DFT results

According to PBE, a free-standing 2D crystal of ordered BiSbS<sub>1.5</sub>Te<sub>1.5</sub> has a lattice parameter a of 4.173 Å, a b of 7.250 Å and a vertical distance between the top and bottom atoms of 7.407 Å.

According to HSEsol, a sheet of BiSbSeTe2 has a computed maximum gap around the Fermi energy of 1.010 eV and a computed occupied-unoccupied gap of 1.010 eV.

According to PBE, a neutral cobalt vacancy (VCo) in Ni<sub>6</sub>CoMn (P4/mmm, #123) (32 atoms/cell) has a density of electronic states g(E) within roughly 0.4 eV on either side of the Fermi level of 1.184 states/eV per atom, a degree of spin polarisation around E<sub>F</sub> of -44.00 %, a net spin magnetisation per cell of 34.22 μ_B and a largest local magnetic moment (spin contribution) of 3.267 μ_B.

At the MS2 level, a neutral cadmium vacancy (VCd) in ZnCd<sub>2</sub>S<sub>2</sub>Se (I-4m2, #119) (30 atoms/cell) shows a computed maximum gap around the Fermi energy of 1.259 eV and a computed occupied-unoccupied gap of 1.259 eV.